Computed values

MACE-MPA-0 (machine-learned potential) run on RuNb7 (Im-3m, cubic) finished: bulk modulus = 199 GPa
DFT (r2SCAN) run on Ir2Pd3RuSi3 (Amm2, orthorhombic) finished: bulk modulus = 222 GPa
DFT (PBEsol) run on La6Sb3PSe2 (C2/m, monoclinic) finished: bulk modulus = 66 GPa
rev-vdW-DF2 run on WSTe (P63mc, hexagonal) finished: bulk modulus = 53 GPa
DFT (PBEsol) run on Ti2MoGe2 (P4/mbm) finished: bulk modulus = 172 GPa
SevenNet-0 (machine-learned potential) run on Ir6VTi (P-6m2, hexagonal) finished: bulk modulus = 288 GPa
PET-MAD-S 1.6 (machine-learned potential) run on TaHf2C2N (Imm2, orthorhombic) finished: bulk modulus = 215 GPa
SevenNet-0 (machine-learned potential) run on ordered MnAl0.5Ga0.5 (P4/mmm, tetragonal) finished: bulk modulus = 108 GPa
DFT (PBEsol) run on UPS (P4/nmm) finished: bulk modulus = 116 GPa
hybrid DFT (HSE06) run on HfPdCu (I4mm) finished: bulk modulus = 155 GPa
hybrid DFT (HSE06) run on Au4NbCd3 (P4/mmm, tetragonal) finished: bulk modulus = 118 GPa
PET-OMat-S (machine-learned potential) run on B3AlP3As (Pmm2, orthorhombic) finished: bulk modulus = 120 GPa